Calculated properties

crystal, symmetry, system, theory, result
4H-SiC, P63mc, Be on Si's site next to S on C's site, DFT-r2SCAN, binding energy of the complex (> 0 is attractive) for Be_Si′ + S_C^•• → (Be_Si–S_C)^• 2.24 eV; binding energy of the complex (> 0 is attractive) for Be_Si′′ + S_C^•• → (Be_Si–S_C)^× 3.23 eV
NiCoSi4(100) surface, P4/mmm, CoSi2 termination above NiSi2, DFT-r2SCAN, workfunction 5.03 eV